Calculated properties

| Crystal | Space group | Case | Theory | Remark | Result |
|---|---|---|---|---|---|
| Cd2CuP2O8 (001) surface | P-1, triclinic | t_film = 19.5 Å | TM | - | highest spin moment of any atom 0.655 μB |
| ScPd5Sb | P4/mmm | neutral Sc-on-Sb antisite, 28-atom cell | LAK | - | D(E) averaged from about 0.4 eV below to about 0.4 eV above EF 0.251 states/eV per atom |
| ScCoTiSi2 | C2/m | (010) surface, 5.8 Å film | PBEsol | - | work function 4.16 eV |
| TiMoC | R3m | (11-20) surface, 7.5 Å film | r2SCAN+SOC | - | surface formation energy 3.17 J m-2 |
| Mg2Cd2Se3Te | R3m | (11-20) surface, 4.3 Å film | r2SCAN | - | IP 6.23 eV |
| SmZn2Al2 (100) surface | I4/mmm, tetragonal | t_film = 6.2 Å | PBEsol | not the ground state | total magnetic moment per atom 1.23 μ_B/atom |
| ordered InAs0.2Sb0.8 (100) surface | I-4, tetragonal | t_film = 10.2 Å | HISS+SOC | doubtful: the cells may differ in a second way, such as a distortion that only some of them made, so their differences needn't come from the stated change | computed lowest direct band-gap energy E_dir 1.398 eV |
| KAsS3 | P1 | Se substituting for S (2-fold site), 1 in 18 | r2SCAN | - | ΔE_sub 0.12 eV |